Computed values

Os3As2S4 (space group #14) by r²SCANh -> formation energy per atom -0.41 eV atom⁻¹
Ba5(BO3)3Br (space group Pnma) by r²SCAN+rVV10 -> formation energy per atom -3.03 eV atom⁻¹
MgScReN4 (space group #146) by r2SCAN meta-GGA -> formation energy per atom -0.91 eV atom⁻¹
GaSiCN (space group #26) by r2SCAN meta-GGA -> formation energy per atom -0.49 eV atom⁻¹